DFT results

- monoclinic Li$_{2}$SO$_{4}$, positive charge carriers (holes): HSE06+SOC (remark: The holes are so heavy that they may hop rather than move in bands, which the calculation assumes) thermopower S with 1e+18 carriers/cm³ at 300 K 818 μV/K, thermopower S with 1e+19 carriers/cm³ at 300 K 620 μV/K, thermopower S with 1e+20 carriers/cm³ at 300 K 421 μV/K, thermopower S with 1e+21 carriers/cm³ at 300 K 224 μV/K
- KCO2N3 (space group P21/c): r²SCAN maximum phonon wavenumber 2257 cm^-1, highest longitudinal-optic mode frequency at the Brillouin zone centre 2257 cm^-1, average phonon frequency ⟨ω⟩ 565 cm^-1, T$_{D}$ derived from the average phonon frequency 1084 K, largest gap in the phonon spectrum 714 cm^-1, vibrational energy at 0 K 105.1 meV per atom
- MoNiP (space group #189): r²SCAN Tc with μ* = 0.10 12 K, Tc with μ* = 0.16 6.8 K
- La$_{3}$SnO$_{6}$ (space group #36): r²SCAN+SOC (remark: The undoped crystal's own electrons and holes change the coefficient by 10 μV/K or more up to 10²⁰ per cm³ at 300 K, up to 10²⁰ at 600 K and up to 10²¹ at 900 K, and the second set's often at heavier doping and lower temperature too. Those values, of which some even have their sign reversed, hang on the gap, and on giving electrons and holes the same relaxation time. r2SCAN can close a real gap. HSE06 gives these bands no gap) c-axis electrical conductivity per relaxation time σ/τ of the undoped material at 300 K 88 ×10¹⁸ per Ω m s, c-axis electrical conductivity per relaxation time σ/τ of the undoped material at 600 K 98 ×10¹⁸ per Ω m s, c-axis electrical conductivity per relaxation time σ/τ of the undoped material at 900 K 100 ×10¹⁸ per Ω m s